Simulation summary

triclinic BiIn₄Sb₃S₄ [#1] by LDA (remark: doubtful: it includes the strain energy of another functional's geometry) → excess enthalpy over a mechanical mixture of C2/m InSbS and C2/m InBiS -0.267 meV atom⁻¹
rhombohedral Ta₂NbAu₆ intermetallic [#166] by r2SCAN → density of electronic states g(E) within roughly 0.4 eV on either side of the Fermi level 0.318 states/eV per atom, highest zone-center phonon frequency of the computed cell 182.6 1/cm, excess enthalpy over a mechanical mixture of P6/mmm NbAu₂ and P6/mmm TaAu₂ -1.204 meV atom⁻¹
trigonal GeSi₂ [#156] by PBEsol+SOC (remark: doubtful: it includes the strain energy of another functional's geometry) → formation enthalpy 0.02 eV per atom
triclinic AlGaIn₄P₂As₄ [#1] by MACE-MPA-0 (machine-learned potential) → polycrystalline longitudinal elastic wave velocity vl 4.486 km s⁻¹, polycrystalline transverse sound velocity 2.378 km s⁻¹, Debye temperature (elastic) 265.5 K
TaRuAs [F-43m] by LAK → formation enthalpy -0.53 eV per atom
tetragonal HfPtPdAg intermetallic [#119] by PET-OMAD-S (machine-learned potential) → mean atomic volume 16.2 Å^3/atom
rhombohedral Zn₂Mg₃Se₂Te₃ [#160], biaxially strained by +1% in the (10-10) plane by DD-RSH-CAM → calculated minimum direct band gap 2.304 eV
monoclinic bismuth titanium oxide (Bi₂Ti₄O₁₁) [#12], biaxially strained by +2% in the (001) plane by DD-r2SCANH → calculated minimum direct band gap 4.263 eV
cubic CsO₄Br [#216] by SevenNet-l3i5 (machine-learned potential) → formation enthalpy -0.39 eV per atom
tetragonal ScLa₂Ga₃ intermetallic [#123] by HSE06 (remark: without LO-TO splitting) → ω_max(Γ) 196 1/cm
cubic zirconium germanide (ZrGe) [#225] by AM05 → density of electronic states g(E) within roughly 0.2 eV on either side of the Fermi level 0.248 states/eV per atom, mean carrier speed at the Fermi energy 4.720 10⁵ m/s
PdAuIn2 [P-3m1], +3% biaxial strain in the (0001) plane, other dimensions held by PBEsol (remark: without LO-TO splitting) → ω_max(Γ) 187 1/cm
rhombohedral palladium cadmium fluoride (PdCdF₆) [#148] by HSE06 → calculated energy band gap 3.92 eV
cubic CdRh₂In intermetallic [#225] by HSE06 → density of electronic states g(E) within roughly 0.4 eV on either side of the Fermi level 0.295 states/eV per atom, highest zone-center phonon frequency of the computed cell 190.0 1/cm
orthorhombic TiIrRhPt intermetallic [#47], +3% axial strain along [100] at fixed cross-section by PBEsol → wavenumber of the lowest-lying optical phonon at the Brillouin zone centre (negative if imaginary) 119.4 1/cm
TiSiC2 [P63mc], -4.5% biaxial strain in the (10-10) plane by PBEsol+DMFT → maximum long-time d-shell magnetic moment in the paramagnetic phase 0.000 Bohr magnetons, largest unscreened (instantaneous) d-shell local moment 1.466 Bohr magnetons